DFT results

Q: What does r2SCAN+rVV10 give for C₁₀H₁₁ClN₂O₂S [No. 2]?
A: The ΔHf is -0.23 eV/atom.

Task: estimate the r2SCAN+U+rVV10 result for MnCaTlBr₆ [No. 147].
Answer: mean Bader basin volume V_Bader of Tl 26.6 Å^3, mean Bader basin volume V_Bader of Ca 13.8 Å^3, mean Bader basin volume V_Bader of Mn 12.3 Å^3 and mean Bader basin volume V_Bader of Br 38.1 Å^3